Q: What does phonons alone in r2SCAN, at 300 K give for stage-1 LiC6?
A: The mean free path of conduction electrons at 300 K with the r2SCAN meta-GGA is 40.3 nm.

Task: estimate the r2SCAN result for alpha-La2W2O9.
Answer: ΔHf -3.03 eV per atom
In the lab, it shows a formation enthalpy of -3707 kJ/mol.

Task: estimate the r2SCAN+rVV10 result for ScAl3C3 (space group P6_3/mmc).
Answer: ΔHf -0.50 eV per atom

Q: What does r2SCAN give for ScGa2RhO6 (space group P-1)?
A: The magnetic moment is 0.00 μ_B/atom.

Task: estimate the HSE06 result for CsGaSn24Ge4Sb4 (space group F-43m).
Answer: calculated minimum vertical gap between the valence and conduction bands 0.79 eV, calculated density 5.06 g cm⁻³ and energy relative to competing phases 59 meV atom⁻¹

Q: What does r2SCAN give for Ba6Gd2Mo3O18 (space group R-3)?
A: The calculated density is 6.56 g cm⁻³, the energy relative to competing phases is 0 meV atom⁻¹ and the cohesive energy is 6.02 eV per atom.

Task: estimate the r2SCAN result for FeBe4B (space group R3m).
Answer: mean atomic volume 7.5 Å³/atom

Task: estimate the r2SCANh result for BaMg7Al4Te14 (space group Cm).
Answer: ΔHf -0.98 eV per atom